Calculated properties

* NaIr(SO4)2 in No. 12: r²SCAN shifted to the HSE06 gap direct absorption onset at α = 1 μm⁻¹ 4.16 eV, calculated onset–gap separation (E_onset − E_gap) 0.43 eV, direct absorption onset at α = 10 μm⁻¹ 6.07 eV, direct-transition absorption coefficient α(589 nm) 0.00 per μm, maximum theoretical PV efficiency for a 0.5-micrometer-thick absorber (direct absorption only) 0.0 %
* Cs3Bi2Cl9 in P-3m1: r²SCAN shifted to the HSE06 gap with spin–orbit coupling refractive index in the long-wavelength limit 1.95, optical permittivity ε_opt 3.80, refractive index at 589 nm 2.06, long-wavelength refractive-index anisotropy 0.001, birefringence Δn at 589 nm 0.004, Abbe value 8.7
* CaCu2Zn3 in P6/mmm: DFT (r2SCAN) volume-normalized absorption cross section of a small nanosphere in water (400–700 nm) 32 μm²/μm³, volume-normalized absorption cross section of a small nanosphere in water (700–1350 nm) 2.1 μm²/μm³
* Tl3AgPu2Se6 in No. 12: r²SCAN+rVV10 avg. Bader charge (Tl) 0.55 e, avg. Bader charge (Ag) 0.44 e, avg. Bader charge (Pu) 1.78 e, avg. Bader charge (Se) -0.94 e